First-principles data

Compound; Symmetry; Case; Theory; Remark; Surface energy [J/m2]
TiRuPtAl; P4mm; (110) face, slab thickness = 11.1 Å; DFT (r2SCAN); -; 1.64
BaBiS₂F; P4/nmm; (100) face, slab thickness = 4.2 Å; hybrid DFT (HSE06); -; 0.24
RhNiZn₂; Fm3̄m; (110) face, slab thickness = 6.2 Å; DFT (LDA); doubtful: it includes the strain energy of another functional's geometry; 2.06
Rb₂CaBr₄; C2/m; (001) face, slab thickness = 8.1 Å; PET-MAD-S 1.6 (machine-learned potential); -; 0.19
RbLaSe₂; R3̄m; (112̄0) face, slab thickness = 13.2 Å; HSEsol; doubtful: it includes the strain energy of another functional's geometry; 0.59
Ni₅Si; Cmmm; (010) face, slab thickness = 10.2 Å; hybrid DFT (HSE06); doubtful: it includes the strain energy of another functional's geometry; 2.44
Cu₃Ge; I4/mmm; (100) face, slab thickness = 7.3 Å; hybrid DFT (HSE06); doubtful: it includes the strain energy of another functional's geometry; 1.17
La₈CuSn₂; P1̄; (010) face, slab thickness = 19.3 Å; SG4; doubtful: it includes the strain energy of another functional's geometry; 1.00
CdHg₂SSe₂; Cmc2₁; (100) face, slab thickness = 6.4 Å; PET-OMAD-S (machine-learned potential); -; 0.19
USi; Pnma; (010) face, slab thickness = 7.0 Å; SevenNet-l3i5 (machine-learned potential); -; 1.24
ordered Hf₀.₅Ti₀.₅Ni; R3̄m; (112̄0) face, slab thickness = 4.1 Å; DFT (PBEsol); -; 2.03
CaMg₂Cu₄; I4/mmm; (100) face, slab thickness = 13.1 Å; SG4; doubtful: it includes the strain energy of another functional's geometry; 1.29
Sc₂GaSn₃; I4₁/amd; (001) face, slab thickness = 15.1 Å; TM; doubtful: it includes the strain energy of another functional's geometry; 1.16
Ca3Cu4Ga4; I-43m; (001) surface, 11.1 Å film; DFT (LDA); doubtful: it includes the strain energy of another functional's geometry; 1.38
Cu₂CoBr₄; I4̄2m; (101) face, slab thickness = 9.9 Å; DFT (PBEsol); -; 0.12
La₂NiZnO₆; R3̄; (112̄0) face, slab thickness = 5.5 Å; CHGNet 0.3.0 (machine-learned potential); -; 0.62
BaAuBiSe₃; P2₁/m; (010) face, slab thickness = 4.2 Å; SCAN+rVV10; doubtful: it includes the strain energy of another functional's geometry; 0.45
rocksalt KBr; Fm3̄m; (001) face, slab thickness = 9.8 Å; DFT (r2SCAN); -; 0.13
RbNa2TaSe4; I-42m; (100) surface, 11.3 Å film; DFT (r2SCAN); -; 0.23
ZnMoN2; P63mc; (11-20) surface, 4.3 Å film; DFT (r2SCAN); -; 1.96
Au₄Ag₃; Immm; (001) face, slab thickness = 10.0 Å; DFT (PBEsol); -; 1.28
FrGaS₂; C2/c; (001) face, slab thickness = 10.9 Å; DFT (PBEsol); -; 0.42
Mg2Rh3In; P4/mmm; (110) surface, 8.9 Å film; DFT (r2SCAN); -; 1.64
Au2Ag12In5; C2/m; (100) surface, 13.1 Å film; DFT (r2SCAN); -; 0.73